Computed values

monoclinic GaAlMgO₄ (Cm) | EV93 | mean electronic relative permittivity: 3.306 | long-wavelength refractive index (mean over directions): 1.818
triclinic Zn₇Mg₅Ge₆O₂₄ (P1) | DFT (PBEsol) | mean electronic relative permittivity: 3.258 | long-wavelength refractive index (mean over directions): 1.805
CsTlO2 (R-3m) | DFT (PBEsol) (remark: doubtful) | mean electronic relative permittivity: 5.686 | long-wavelength refractive index (mean over directions): 2.385
InAl2As3 (Cc) | SOGGA (remark: doubtful) | mean electronic relative permittivity: 11.18 | long-wavelength refractive index (mean over directions): 3.344
monoclinic Al₃InP₃Sb (Pm) | DFT (PBEsol) (remark: doubtful) | mean electronic relative permittivity: 10.20 | long-wavelength refractive index (mean over directions): 3.194
rhombohedral In₂SrBaI₆ (R3) | DFT (PBEsol) | mean electronic relative permittivity: 4.436 | long-wavelength refractive index (mean over directions): 2.106
FrRbK2Br3Cl (Pm) | DFT (PBEsol) | mean electronic relative permittivity: 2.623 | long-wavelength refractive index (mean over directions): 1.619
cubic Cu₂KRbH₄ (F4̄3m) | DFT (PBEsol) | mean electronic relative permittivity: 5.582 | long-wavelength refractive index (mean over directions): 2.363 | birefringence (extraordinary less ordinary index): 0.000
orthorhombic Li₂KSb (Pmmn) | DFT (PBEsol) (remark: doubtful) | mean electronic relative permittivity: 6.839 | long-wavelength refractive index (mean over directions): 2.615
monoclinic Ga₄SeSTe₄ (Cm) | DFT (PBEsol) (remark: doubtful) | mean electronic relative permittivity: 9.992 | long-wavelength refractive index (mean over directions): 3.161
CaCdV2O7 (C2) | DFT (PBEsol) | mean electronic relative permittivity: 4.242 | long-wavelength refractive index (mean over directions): 2.060
cubic V₂RbCsN₄ (F4̄3m) | DFT (PBEsol) (remark: doubtful) | mean electronic relative permittivity: 18.77 | long-wavelength refractive index (mean over directions): 4.332
monoclinic Th₂NAsO (P2/m) | DFT (PBEsol) (remark: doubtful) | mean electronic relative permittivity: 10.12 | long-wavelength refractive index (mean over directions): 3.180
monoclinic CdZn₂Mg₃Se₃Te₃ (Cm) | DFT (PBEsol) | mean electronic relative permittivity: 6.657 | long-wavelength refractive index (mean over directions): 2.580
trigonal InPbCsCl₆ (P312) | DFT (PBEsol) | mean electronic relative permittivity: 2.899 | long-wavelength refractive index (mean over directions): 1.703
orthorhombic trilithium antimonide (Immm) | r2SCAN meta-GGA (remark: doubtful) | mean electronic relative permittivity: 8.691 | long-wavelength refractive index (mean over directions): 2.948
tetragonal LuSbO₄ (P4/nbm) | DFT (PBEsol) | mean electronic relative permittivity: 4.973 | long-wavelength refractive index (mean over directions): 2.230
monoclinic Al₂ScAg₃O₆ (C2/m) | PBEsol+D3(BJ) | mean electronic relative permittivity: 6.233 | long-wavelength refractive index (mean over directions): 2.497
monoclinic CdZnMg₄O₆ (Pm) | DFT (PBEsol) | mean electronic relative permittivity: 4.019 | long-wavelength refractive index (mean over directions): 2.005
rhombohedral Lu₄Ca₃O₉ (R3) | DFT (PBEsol) | mean electronic relative permittivity: 4.056 | long-wavelength refractive index (mean over directions): 2.014
cubic SnTiSrBaO₆ (F4̄3m) | DFT (PBEsol) | mean electronic relative permittivity: 5.126 | long-wavelength refractive index (mean over directions): 2.264 | birefringence (extraordinary less ordinary index): 0.000
rhombohedral Bi₂CuRb₂Cs₃ (R3̄m) | DFT (PBEsol) (remark: doubtful) | mean electronic relative permittivity: 8.124 | long-wavelength refractive index (mean over directions): 2.850
rhombohedral Sc₂AsPO₆ (R3m) | DFT (PBEsol) | mean electronic relative permittivity: 3.962 | long-wavelength refractive index (mean over directions): 1.990 | birefringence (extraordinary less ordinary index): -0.139
monoclinic GaLa₂Ag₃O₆ (C2/m) | DFT (PBEsol) | mean electronic relative permittivity: 5.576 | long-wavelength refractive index (mean over directions): 2.361
orthorhombic PtCs₂Cl₂Br₂ (Pmm2) | r2SCAN+D3(BJ) | mean electronic relative permittivity: 2.726 | long-wavelength refractive index (mean over directions): 1.651
monoclinic Al₂BiBO₆ (C2) | DFT (PBEsol) | mean electronic relative permittivity: 3.764 | long-wavelength refractive index (mean over directions): 1.940
MgHg2S3 (Cmc21) | DFT (PBEsol) (remark: doubtful) | mean electronic relative permittivity: 7.501 | long-wavelength refractive index (mean over directions): 2.739
monoclinic NbTa₅Li₂O₁₆ (Pc) | r2SCAN meta-GGA | mean electronic relative permittivity: 4.768 | long-wavelength refractive index (mean over directions): 2.183
Fr2Se (Fm-3m) | GAM (remark: doubtful) | mean electronic relative permittivity: 4.024 | long-wavelength refractive index (mean over directions): 2.006
orthorhombic MgCaSr₂Cl₈ (Immm) | DFT (PBEsol) | mean electronic relative permittivity: 2.809 | long-wavelength refractive index (mean over directions): 1.676
monoclinic Lu₂GaInO₆ (C2/m) | DFT (PBEsol) | mean electronic relative permittivity: 4.882 | long-wavelength refractive index (mean over directions): 2.209
tetragonal ordered Ga₀.₂Al₀.₈Sb (I4̄m2) | DFT (PBEsol) (remark: doubtful) | mean electronic relative permittivity: 13.27 | long-wavelength refractive index (mean over directions): 3.643